{"formula": "heavily doped AlAs (F-43m) with 3.12% substitution of As by Ge ([Ge] = 6.8×10²⁰ cm⁻³)", "case": "neutral dopants in a periodic supercell, undoped r2SCAN lattice parameters", "xc": "r²SCAN", "remark": "not checked against measurements", "Δ(EV − EF) due to SOC for the undoped host with rigid bands at the same hole concentration p [eV]": 0.077}
{"formula": "hexagonal 2H-MoS₂ (P63/mmc) with S sites 1% occupied by Sb (3.7×10²⁰ dopants/cm³)", "case": "undoped r2SCAN+rVV10 cell shape and volume, layered bulk with periodically placed neutral dopants", "xc": "r2SCAN on r2SCAN+rVV10 geometries", "remark": "not checked against measurements", "Δ(EV − EF) due to SOC for the undoped host with rigid bands at the same hole concentration p [eV]": 0.000}
{"formula": "heavily doped AlSb (F-43m) with 1.56% substitution of Sb by C ([C] = 2.7×10²⁰ cm⁻³)", "case": "r2SCAN+rVV10-optimized lattice of the undoped material, ordered uncharged dopants", "xc": "r²SCAN", "remark": "not checked against measurements", "Δ(EV − EF) due to SOC for the undoped host with rigid bands at the same hole concentration p [eV]": 0.101}
{"formula": "beryllium-doped germanium (Fd-3m) with a substitutional dopant concentration of 3.4×10²⁰ cm⁻³ (0.781 at.%)", "case": "periodic array of neutral dopants, at the undoped r2SCAN lattice, conduction band edge taken at L", "xc": "r²SCAN", "remark": "not checked against measurements", "Δ(EV − EF) due to SOC for the undoped host with rigid bands at the same hole concentration p [eV]": 0.091}
{"formula": "In₂O₃ (Ia-3) doped with iodine to 9.5×10²⁰ cm⁻³ (2.08% of the oxygen sites)", "case": "neutral dopants in a periodic supercell, undoped r2SCAN lattice parameters", "xc": "r²SCAN", "remark": "not checked against measurements", "change in Fermi level penetration into the conduction band caused by the spin–orbit interaction (undoped host, rigid-band model, matched electron concentration) [eV]": -0.001}
{"formula": "substitutionally Ge-doped InAlP₂ (P-4m2, 6.25% of P sites, 1.4×10²¹ cm⁻³)", "case": "ordered alloy phase, periodic dopants in the neutral charge state, lattice vectors of the r2SCAN-relaxed undoped host", "xc": "r²SCAN", "remark": "not checked against measurements", "Δ(EV − EF) due to SOC for the undoped host with rigid bands at the same hole concentration p [eV]": 0.026}
{"formula": "heavily zinc-doped GaSb (F-43m, 1.1×10²¹ dopant atoms/cm³ on 6.25% of the gallium sites)", "case": "r2SCAN+rVV10-optimized lattice of the undoped material, ordered uncharged dopants", "xc": "r²SCAN", "remark": "not checked against measurements", "Δ(EV − EF) due to SOC for the undoped host with rigid bands at the same hole concentration p [eV]": 0.197}
{"formula": "heavily doped GaSb (F-43m) with 3.12% substitution of Sb by Ge ([Ge] = 5.5×10²⁰ cm⁻³)", "case": "r2SCAN+rVV10-optimized lattice of the undoped material, ordered uncharged dopants", "xc": "r²SCAN", "remark": "not checked against measurements", "Δ(EV − EF) due to SOC for the undoped host with rigid bands at the same hole concentration p [eV]": 0.173}